bare Rh(111), band of the skeletal bend at CH bonded to two C and Rh (mixed with the skeletal bend at Rh bonded to two C and 9 Rh; the highest in wavenumber of 3 such; one mode per cell) at the reacting site before the step C5H5* + H* → CpH (earlier: CpH dissociates at a bond to H), 1.0 nm² cell
functional: r2SCAN+rVV10
remark: not checked against measurements
surface-normal component of the infrared intensity per cell: 0.0 km/mol

otherwise H-covered Si(110), band of the bend of SiH bonded to three Si (8 modes per cell) at the reacting site after the step SiCl4(g) → SiCl3* + Cl* (at two bonded surface atoms (bare Si and bare Si)), 1.3 nm² cell
functional: DFT-PBEsol
remark: not checked against measurements; the product may have lower forms
surface-normal component of the infrared intensity per cell: 3.7 km/mol

α-cristobalite SiO2(101) surface with 4.9 single silanol groups per nm², band of the torsion of OH bonded to Si (mixed with the C-C stretch of CH3 bonded to C; one mode per cell) at the reacting site after the step O-HfCl3* + tBuOH → O-HfCl2(OtBu)* + HCl (earlier: HfCl4 binds at O-H and loses Cl as HCl), cell covering 1.6 square nanometres
functional: DFT-PBEsol
remark: not checked against measurements; the product may have lower forms
surface-normal component of the infrared intensity per cell: 0.5 km/mol

hydroxylated h-La2O3(0001) (10.0 OH nm⁻²), band of the O-H stretch of weakly hydrogen-bonded OH bonded to three La (the lower in wavenumber of 2 such; one mode per cell) at the reacting site before the step O-HfCl3* + H2O → O-HfCl2(OH)* + HCl (earlier: HfCl4 binds at O-H and loses Cl as HCl), cell covering 1.2 square nanometres
functional: DFT-PBEsol
remark: not checked against measurements; one of several forms of this termination; rough, from few k-points
in-plane IR intensity per cell (x + y): 300 km/mol

pristine Ir(111) slab, band of the Mo-Cl stretch of Cl bonded to Mo (one mode per cell) at the reacting site after the step MoO2Cl2 → MoO2Cl* + Cl*, cell covering 1.0 square nanometres
functional: DFT-PBEsol
remark: not checked against measurements; the product may have lower forms
surface-normal component of the infrared intensity per cell: 45 km/mol

pristine Ru(0001) slab, band of the torsion of CH3 bonded to three Ru (mixed with the rock of CH3 bonded to three Ru; one mode per cell) at the reacting site after the step SiMe3* → SiMe2* + Me* (earlier: SiMe3(NMe2) dissociates at its bond to NMe2), cell covering 1.0 square nanometres
functional: rev-vdW-DF2
remark: not checked against measurements; the product may have lower forms
surface-normal component of the infrared intensity per cell: 0.0 km/mol

bare monoclinic HfO2(-111), band of the C-H stretch of CH3 bonded to Si (one mode per cell) at the reacting site after the step SiMe3Cl → SiMe3* + Cl*, 1.3 nm² cell
functional: r2SCAN+rVV10
remark: not checked against measurements; the product may have lower forms
surface-normal component of the infrared intensity per cell: 5.0 km/mol

amorphous InGaZnO4 surface carrying 6.9 × 10¹⁴ OH/cm², band of the antisymmetric W-F stretch of F bonded to W (the higher in wavenumber of 2 such; 2 modes per cell) at the reacting site after the step O-WF5* + H2O → O-WF4(OH)* + HF (earlier: WF6 binds at O-H and loses F as HF), cell covering 1.2 square nanometres
functional: DFT-PBEsol
remark: not checked against measurements; one small patch, and a learned potential made the glass; the product may have lower forms; less sure, as it couples to atoms that were held
surface-normal component of the infrared intensity per cell: 15 km/mol

β-phase Si3N4 (0001) surface with areal densities of 6.0 NH2/nm² and 6.0 NH/nm², band of the symmetric N-H stretch of weakly hydrogen-bonded NH2 bonded to Si (3 modes per cell) at the reacting site before the step N-H* + Si(nPr)(OMe)3 → N-Si(nPr)(OMe)2* + MeOH, cell covering 1.5 square nanometres
functional: DFT-PBEsol
remark: not checked against measurements
surface-normal component of the infrared intensity per cell: 5.7 km/mol

hydroxylated α-Al2O3(0001) surface with 15.3 bridging OH groups per nm², band of the bend of OH bonded to two Al and Ti (mixed with the bend of OH bonded to two Al; the 3rd highest in wavenumber of 4 such; one mode per cell) at the reacting site after the step O-SiMe3* + TiCl4 → O-TiCl3* + SiMe3Cl (earlier: SiMe3(NMe2) binds at O-H and loses NMe2 as HNMe2), cell covering 1.4 square nanometres
functional: DFT-PBEsol
remark: not checked against measurements; the product may have lower forms
surface-normal component of the infrared intensity per cell: 84 km/mol

pristine Mo(110) slab, band of the Mo-C stretch of C bonded to three Mo and O (one mode per cell) at the reacting site after the step Ru(dmbd)(CO)3 → Ru(dmbd)(CO)2* + CO* (dmbd = 2,3-dimethylbutadiene), cell covering 1.1 square nanometres
functional: r2SCAN+rVV10
remark: not checked against measurements; the product may have lower forms
surface-normal component of the infrared intensity per cell: 0.2 km/mol

bare monoclinic ZrO2(-111), band of the rock of CH3 bonded to N (mixed with the antisymmetric N-C stretch of CH3 bonded to N; the 3rd highest in wavenumber of 3 such; one mode per cell) at the reacting site after the step SiMe3(NMe2) → SiMe3* + NMe2*, 1.3 nm² cell
functional: DFT-PBEsol
remark: not checked against measurements; the product may have lower forms
surface-normal component of the infrared intensity per cell: 0.2 km/mol

GaN(10-10) passivated with one NH2 group on every outermost Ga and one H atom on every outermost N, band of the Ga-N stretch of NH bonded to Ga and Hf (mixed with the Ga-N stretch of NH2 bonded to Ga and Hf; one mode per cell) at the reacting site after the step N-H* + HfCl4 → N-HfCl3* + HCl, cell covering 1.0 square nanometres
functional: DFT-PBEsol
remark: not checked against measurements; the product may have lower forms; rough, from few k-points
in-plane IR intensity per cell (x + y): 33 km/mol

AlN(10-10), with one NH2 on each top Al and one H on each top N, band of the Al-N stretch of NH2 bonded to Al (one mode per cell) at the reacting site after the step N-H* + SiMe3(NMe2) → N-SiMe3* + HNMe2, 0.9 nm² cell
functional: DFT-PBEsol
remark: not checked against measurements; the product may have lower forms
surface-normal component of the infrared intensity per cell: 17 km/mol

bare Ge(100), with buckled dimers (p(2×2)), band of the C-H stretch of CH2 bonded to C and N (the lower in wavenumber of 2 such; one mode per cell) at the reacting site after the step Hf(NEtMe)4 → Hf(NEtMe)3* + NEtMe*, 1.3 nm² cell
functional: rev-vdW-DF2
remark: not checked against measurements; the product may have lower forms
surface-normal component of the infrared intensity per cell: 15 km/mol